With HSE06, we obtain for cubic TiPt2Al (Fm-3m) an E_form of -1.1 eV atom⁻¹.
Calculations on monoclinic Sc4SnBiTe2 (P2/m) with PBEsol yield an E_form of -1.0 eV atom⁻¹.
With PBEsol, we obtain for trigonal HgZrF6 (P-31c) an E_form of -2.8 eV atom⁻¹.
Calculations on orthorhombic Mn5Zn (Cmmm) with PBEsol yield an E_form of 0.1 eV atom⁻¹.
Calculations on tetragonal AgCu4 (P42/m) with PBEsol yield an E_form of 0.1 eV atom⁻¹.
With HSE06, we obtain for monoclinic YAgSSe (P21) an E_form of -1.5 eV atom⁻¹.
Calculations on cubic LuNi6Se8 (Fm-3m) with BLYP (remark: doubtful: it includes the strain energy of another functional's geometry) yield an E_form of -0.3 eV atom⁻¹.
Calculations on tetragonal InGa2BP4 (P-4m2) with MS1 yield an E_form of -0.2 eV atom⁻¹.
With LDA, we obtain for orthorhombic Ti4CdAg (Pmmn) (remark: doubtful: it includes the strain energy of another functional's geometry) an E_form of -0.1 eV atom⁻¹.
With PET-MAD-S 1.6 (machine-learned potential), we obtain for tetragonal MgHfZrAg (P4mm) an E_form of -0.1 eV atom⁻¹.
Calculations on ferroelectric LiTaO3 (R3c) with MACE-MPA-0 (machine-learned potential) yield an E_form of -2.9 eV atom⁻¹. As measured, it has a formation enthalpy of -1419.2 kJ/mol (hexagonal, 298 K).
With AM05, we obtain for cubic Ir2Si (Fm-3m) (remark: doubtful: it includes the strain energy of another functional's geometry) an E_form of -0.5 eV atom⁻¹.
With PBEsol, we obtain for trigonal Zr7W6O30 (P3) an E_form of -2.7 eV atom⁻¹.
Calculations on LiMnAu4Zn2 (P4/mmm) with PBEsol (remark: not the ground state) yield an E_form of -0.3 eV atom⁻¹.
With GAM, we obtain for tetragonal CrMnPt6 (P4/mmm) (remark: doubtful: it includes the strain energy of another functional's geometry) an E_form of -0.3 eV atom⁻¹.
With revTPSS, we obtain for LiAlZr2O6 (Pmm2) (remark: doubtful: it includes the strain energy of another functional's geometry) an E_form of -2.8 eV atom⁻¹.
With r2SCAN+rVV10, we obtain for trigonal HfMoSe3Te (P3m1) an E_form of -0.9 eV atom⁻¹.
With MACE-MPA-0 (machine-learned potential), we obtain for orthorhombic ordered Ta1.5Nb0.5WRu (Pmm2) an E_form of -0.3 eV atom⁻¹.
Calculations on monoclinic SnPb5S6 (P2/m) with PET-OMat-S (machine-learned potential) yield an E_form of -0.5 eV atom⁻¹.
Calculations on monoclinic InBiSe2 (C2/c) with r2SCAN yield an E_form of -0.4 eV atom⁻¹.
Calculations on orthorhombic NTe (Cmcm) (started as Cmcm) with r2SCAN (remark: doubtful: it includes the strain energy of another functional's geometry) yield an E_form of 0.9 eV atom⁻¹.
Calculations on monoclinic CrPt3Se8 (C2/m) with rev-vdW-DF2 yield an E_form of -0.4 eV atom⁻¹.
Calculations on hexagonal HfCuGe (P63/mmc) with HSE06 yield an E_form of -0.5 eV atom⁻¹.
With PET-OMat-S (machine-learned potential), we obtain for monoclinic ordered HfV3Si0.5Ge1.5 (C2) an E_form of -0.3 eV atom⁻¹.
With SevenNet-0 (machine-learned potential), we obtain for tetragonal HfMn2Sb2 (I4/mmm) an E_form of 0.0 eV atom⁻¹.
With SCAN, we obtain for PbSi6CGe6 (Cm) (remark: doubtful: it includes the strain energy of another functional's geometry) an E_form of 0.2 eV atom⁻¹.
Calculations on triclinic C10H8Br2F2Sb2Ni (P-1) with LDA (remark: doubtful: it includes the strain energy of another functional's geometry) yield an E_form of 0.0 eV atom⁻¹.
Calculations on tetragonal CoNi3 (P4/nmm) with r2SCAN yield an E_form of 0.0 eV atom⁻¹.
With HSE06, we obtain for tetragonal Mg2NaAlSe4 (I-42m) an E_form of -1.3 eV atom⁻¹.
Calculations on NaFeO3 (R-3) with r2SCAN yield an E_form of -1.5 eV atom⁻¹.
Calculations on C40 WAl2 with RPA@r2SCAN yield an E_form of 0.0 eV atom⁻¹.
Calculations on tetragonal LuMoO4 (I41/amd) with r2SCAN (remark: doubtful: it includes the strain energy of another functional's geometry) yield an E_form of -2.8 eV atom⁻¹.